Simulation summary

Formula & Symmetry & Functional & Result \\
\hline
IrLaZn$_{2}$ & Cmcm, no. 63 & DFT-r2SCAN & optical reflectivity R at 450 nm 49 %; optical reflectivity R at 550 nm 51 %; optical reflectivity R at 633 nm 56 %; optical reflectivity R at 650 nm 57 % \\
Al$_{3}$Ge$_{2}$Hf$_{2}$ & C2/m, no. 12 & DFT-r2SCAN & plasma energy 3.56 eV; √⟨v_F²⟩ 4.59 ×10⁵ m/s; figure of merit ρ$_{0λ}$ 20.3 ×10⁻¹⁶ Ω m²; lowest plasma frequency ω$_{p}$ 2.83 eV; maximum plasma frequency 4.66 eV; ρ × λ (best axis) 12.7 ×10⁻¹⁶ Ω m² \\
C$_{4}$La$_{3}$Ni & C2/m, no. 12 & DFT-r2SCAN & average QTAIM charge of La 1.43 e; average QTAIM charge of Ni -0.25 e; average QTAIM charge of C -1.01 e \\
B2 CaCd & Pm-3m, no. 221 & DFT-r2SCAN & Fermi-level DOS projected onto Ca 3d orbitals (per eV per Ca atom) 0.61; Fermi-level DOS projected onto Cd 4d orbitals (per eV per Cd atom) 0.006 \\